| formula | symmetry | case | functional | result |
|---|---|---|---|---|
| CoNiCuSn | P21/m | - | PBE | density of states within about 0.2 eV of the Fermi energy 0.973 states/eV per atom; spin polarization ratio near the Fermi energy -49.50 %; largest atomic spin magnetic moment 1.211 Bohr magnetons |
| spinel GaFe$_2$O$_4$ | - | - | PBE | density of states within about 0.4 eV of the Fermi energy 0.402 states/eV per atom; spin polarization ratio near the Fermi energy -90.00 %; largest atomic spin magnetic moment 3.980 Bohr magnetons |
| Mo$_4$S$_3$Se$_2$Te$_3$ | Cm, #8 | - | HSE06 | theoretical largest gap near E$_F$ 0.989 eV; theoretical energy of the lowest unoccupied state relative to the highest occupied state 0.989 eV |
| SnSi$_2$ | Imma, #74 | - | PET-OMAD-S (machine-learned potential) | V/N 24.0 A^3/atom |
| NaBeAs | P63/mmc | (11-20) surface, 7.6 Å film | r²SCAN | surface energy 0.91 J/m² |
| Ta$_3$TiC$_3$ | R3m, #160 | (11$\bar{2}$0) face, slab thickness = 7.7 Å | r²SCAN+SOC | density of states within about 0.2 eV of the Fermi energy 0.518 states/eV per atom |
| VNbTa$_2$O$_{10}$ | Pm, #6 | - | LDA+U | V/N 11.5 A^3/atom |
| B$_3$As$_2$Sb | Imm2, #44 | Si replacing As (SiAs), 1 of 10 replaced | MACE-MPA-0 (machine-learned potential) | energy of substitution 0.48 eV |